Computed values

Q: What does LDA give for Rb3K3OSe2 [#42]?
A: The calculated band gap is 1.46 eV.

Task: estimate the DD-RSH-CAM result for K3RbI4 [Cmmm].
Answer: calculated band gap 6.57 eV

Q: What does GGA-PBEsol give for Nb2Pd [#69] (+1% biaxial strain in the (100) plane, other dimensions held)?
A: The calculated band gap is 0.00 eV.

Task: estimate the M06-SX result for ordered AlP0.25As0.25Sb0.5 [#82].
Answer: calculated band gap 1.75 eV

Q: What does HSEsol give for Mo4ZnGeC2 [P-6m2]?
A: The calculated band gap is 0.00 eV.

Q: What does HSE06 give for SrIn2O4 [Pnma]?
A: The calculated band gap is 3.49 eV.
Experimentally, it has a band gap of 3.6 eV (tunnel structure).

Task: estimate the GGA-PBEsol result for ZrTi4VN6 [#146].
Answer: calculated band gap 0.00 eV

Q: What does HSE06 give for ordered AgMg0.5Hg0.5F3 [#148]?
A: The calculated band gap is 3.00 eV.

Task: estimate the mBEEF result for RbMgBi [P4/nmm] (-0.75% biaxial strain in the (110) plane).
Answer: calculated band gap 0.70 eV

Task: estimate the HSE06 result for Ni8Sn [#139] (+3% biaxial strain in the (001) plane) (remark: doubtful: the cell isn't fully relaxed).
Answer: calculated band gap 0.00 eV

Task: estimate the HSE06 result for Rh2AlSi2 [#12].
Answer: calculated band gap 0.00 eV

Q: What does evGW@r2SCAN give for ordered AuBr0.5I0.5 [#101]?
A: The calculated band gap is 2.77 eV.

Task: estimate the HSE06 result for ScBiO3 [#9].
Answer: calculated band gap 4.00 eV

Task: estimate the HSE06 result for tellurium dioxide [#5] (-1.5% biaxial strain in the (100) plane).
Answer: calculated band gap 4.36 eV
Experiment gives unstrained TeO2 (amorphous) an optical gap of 3.79 eV (bulk glass).

Task: estimate the r2SCAN+D3(BJ) result for BaGeO3 [R-3] (-0.5% biaxial strain in the (11-20) plane).
Answer: calculated band gap 4.10 eV

Q: What does DSH give for CaCu2SiSe2Te2 [#5]?
A: The calculated band gap is 2.15 eV.